DD-PBE0 on HSE06 geometries gives a silicon–manganese defect pair (Si(Ga)–Mn(Ga)) in wurtzite GaN [P63mc] (charge +1, spin 2, about Cs symmetry, nucleus: Ga with 4 N at 1.93 to 2.01 Å, 3.13 Å from the atom with the most spin, mean of 2 alike) a ⁶⁹Ga quadrupolar coupling constant C_Q of 14.1 MHz and a site spin magnetisation (Voronoi-cell integration) of 0.004 electrons.